First-principles data

the reaction CH3O* → CH3* + O* on Co/Si-terminated CoSi2(110) | RPBE//rev-vdW-DF2 | intrinsic activation energy of the surface step, from the adsorbed reactant 1.12 eV
Mg/Hf co-substituted wurtzite Al0.75Sc0.25N with cation-site fractions of 2.08% Mg and 2.08% Hf, stress-free, one quasi-random Al34Sc12HfMgN48 cell, lowest unconstrained path found for polarization reversal in 48 formula units | LDA (remark: not checked against measurements) | polarization switching barrier 68.2 meV per formula unit